Calculated properties

* the first transition state in the aqueous cleavage of the Sn-O bond of Sn(OH)-OSnOH (a cluster model of SnO) by H3PO4, 3 further explicit waters, etchant at 1 mol/L, a path on which the metal first binds the new group; at this point: Sn-O forms: B3LYP-D4/C-PCM Sn-O distance (bond to the leaving group) 2.169 Å, magnitude of the imaginary frequency 47 cm-1, Sn-O distance (forming bond) 2.997 Å, angle between the forming bond and the bond to the leaving group 60 degrees
* TS of water-induced Sn–O bond cleavage in SnF₃–OSn(OH)₃, a SnO₂ cluster model, in aqueous solution, 3 further explicit waters, in pure water, hydrolysis; at this point: Sn-O breaks: B3LYP-D4/C-PCM Sn-O distance (bond to the leaving group) 3.239 Å, magnitude of the imaginary frequency 62 cm-1